HoFe3Ge2 (P63/mmc) was studied in r²SCAN+DMFT at 600 K with a fixed double counting, where its relative change in resistivity for a tenfold reduction in the assumed scattering rate equals 9 %, its paramagnetic-state power factor at 600 K from dynamical mean-field theory equals 3.0 μW/(cm K²) and its paramagnetic DMFT electronic thermal conductivity at 600 K equals 6.7 W/m·K.
LuHgIn (P6_3mc, #186) was studied in PBEsol, where its volume equals 23 Å3/atom.
La4SiO2 (Cmcm, #63) was studied in r2SCAN (remark: the magnetic order is undecided), where its total magnetic moment per atom equals 0.0 Bohr magnetons per atom.
Within r2SCAN, the (111) CrB-type vanadium monoboride surface (Cmcm, #63) is found to have a specific surface energy of 3.5 J m⁻².